Computed values

At the HSE06 level, Pb7Se2Te5 (C2/m) (remark: doubtful) shows an electron effective mass of 0.14 electron masses.
According to HSE06, BeZnSi2Sb3P (P1) has an electron effective mass of 0.40 electron masses.
At the r2SCAN level, RbGaBrCl2 (P1) shows an electron effective mass of 0.91 electron masses.
According to PBEsol+U+SOC, CoSr2BaSi2O8 (P-3m1) has an electron effective mass of 2.01 electron masses.
According to r2SCAN, Hf2N2S (P63/mmc) has an electron effective mass of 0.44 electron masses.
According to PBEsol, BeAl2SiN4 (I-42m) has an electron effective mass of 0.38 electron masses.
At the AM05 level, CaAgSbO4 (I-4) shows an electron effective mass of 0.50 electron masses.
At the HSE06 level, Cd4MgSe3Te2 (R3m) shows an electron effective mass of 0.13 electron masses.